Computed values

| Formula | Space group | Method | Remark | Result |
|---|---|---|---|---|
| Nb3VMo4 | Pmmm | r2SCAN | - | real permittivity ε′ at 633 nm -2.2; ε_2 at 633 nm 23 |
| Co2PtNb4Se12 | C2/m, #12 | r²SCAN+rVV10 | - | number of 3d electrons per cobalt atom in filled states 7.8; mean energy of the filled cobalt 3d states measured from the Fermi level -1.93 eV; number of 5d electrons per platinum atom in filled states 8.7; mean energy of the filled platinum 5d states measured from the Fermi level -3.26 eV; number of 4d electrons per niobium atom in filled states 4.1; number of 4p electrons per selenium atom in filled states 4.3 |
| Ag2AsS2 | Pc | r2SCAN | - | mean Bader atomic volume of silver 20.4 Å^3; mean Bader atomic volume of arsenic 20.2 Å^3; mean Bader atomic volume of sulfur 23.2 Å^3 |
| WSb2O6 | P21 | r2SCAN | - | energy separation between the two highest valence bands 0.31 eV |
| Ag2RuO2F4 | C2/m | r²SCAN+rVV10 | - | stiffness coefficient c11 32.0 GPa; stiffness coefficient c12 20.0 GPa; stiffness coefficient c13 11.4 GPa; stiffness coefficient c22 46.6 GPa; stiffness coefficient c23 31.9 GPa; stiffness coefficient c33 65.9 GPa |
| K2NaIrO4 | I-4 | r2SCAN | - | electron DOS effective mass 0.98 m0; effective density of states in the conduction band at room temperature 2.4e+19 per cm³; E(next same-spin CB) − E(lowest CB) 4.44 eV; spin splitting between the conduction band edges 0.46 eV; m_h* 10 m0; m_h* (DOS) 9.9 m0 |
| SrAuScTe3 | Cmcm, #63 | r²SCAN+rVV10 | - | density ρ 6.91 g/cc |
| Ag2Bi2NpS6 | C2/m, #12 | r²SCAN+rVV10 | - | magnitude of the Np spin magnetic moment with spin-orbit coupling 2.81 μ_B |
| Zr2Ni6Ge | P-3m1, #164 | r2SCAN | - | L* 82; CIELAB a* -2; b* coordinate in CIELAB colour space 6; C* (CIELAB color) 6 |
| RbCuMoBr6 | C2, #5 | r²SCAN+U+rVV10 | - | electron DOS effective mass 15 m0; effective density of states in the conduction band at room temperature 1.4e+21 per cm³; E(next same-spin CB) − E(lowest CB) 2.35 eV; m_h* 19 m0; m_h* (DOS) 12 m0; effective density of states in the valence band at room temperature 9.9e+20 per cm³ |
| RhZn7 | Fm-3m, #225 | r2SCAN | - | Rh–Zn nearest-neighbor distance 2.69 Å; nearest-neighbour spacing d(Zn–Zn) 2.69 Å |
| BaSrSeF2 | P4mm, #99 | r²SCAN+rVV10 | - | absolute value of the nuclear quadrupole coupling constant of strontium 13.1 MHz; highest-frequency Sr NQR line 2.18 MHz; V_zz(Se) 0.136 ×10²¹ V/m²; Se quadrupolar asymmetry parameter η_Q 0.00; V_zz(F) 1.09 ×10²¹ V/m²; F quadrupolar asymmetry parameter η_Q 0.08 |
| CrPSe3S | C2/m, #12 | r²SCAN+rVV10 | - | G-modulus 18.7 GPa; modulus of elasticity in tension 46.6 GPa; Poisson coefficient 0.25; density ρ 4.34 g/cc; bulk modulus B 24.6 GPa; universal anisotropy 4.7 |
| PaV3O6 | R3 | r²SCAN+U | - | m_e* in the ab plane 10 m0; electron effective mass along the c axis 1.3 m0 |
| Sc6CoGa5 | Cmmm | r2SCAN | - | V_zz(Co) -0.32 ×10²¹ V/m²; Co quadrupolar asymmetry parameter η_Q 0.13; absolute value of the nuclear quadrupole coupling constant of cobalt 3.27 MHz; highest-frequency Co NQR line 0.700 MHz |
| KGaGeTe3 | Cmcm, #63 | r²SCAN+rVV10 | - | enthalpy of formation -0.54 eV atom⁻¹ |
| La2NiIrB2N2 | P-4m2, #115 | r2SCAN | - | calculated band gap with SOC 0.00 eV |
| LaBeTiN3 | P21/m, #11 | r²SCAN shifted to the HSE06 gap | - | long-wavelength refractive index 3.03; high-frequency relative permittivity 9.16; real part of the complex refractive index at 589 nm 3.35; optical anisotropy Δn in the long-wavelength limit 0.243; Δn(589 nm) 0.444; direct absorption onset at α = 1 μm⁻¹ 1.30 eV |
| YFe2Co9 | P4/mbm, #127 | r2SCAN | - | μ_Y -0.27 μ_B; μ_Fe 3.13 μ_B |
| arsenic(III) sulfide | R-3m, #166 | r²SCAN+rVV10 | - | m_h* (ab plane) 0.55 m0; effective mass of holes in the c direction 0.57 m0 |
| La2PdAl2 | C2/m, #12 | r2SCAN | - | width of the hyperbolic frequency range 0.00 eV; average interband dielectric loss factor ε″ over the 800–2500 nm band 43 |
| MgNb4Pt5 | P4/mmm, #123 | r2SCAN | - | average net Bader charge per Mg atom 1.60 e; average net Bader charge per Nb atom 1.15 e; average net Bader charge per Pt atom -1.24 e |
| Pt9CuIn2 | P4/mmm | r2SCAN | metallic, and in good metals electrons carry most of the heat | B/G 3.76; longitudinal sound velocity 4.11 km s⁻¹; speed of sound (transverse waves) 1.82 km s⁻¹; Debye velocity 2.06 km s⁻¹; Debye characteristic temperature 245 K; amorphous limit of the lattice thermal conductivity 0.69 W/m·K |
| Cs6TeBr4 | Cmcm, #63 | r²SCAN+rVV10 | - | calculated min. direct gap (incl. SOC) 1.91 eV |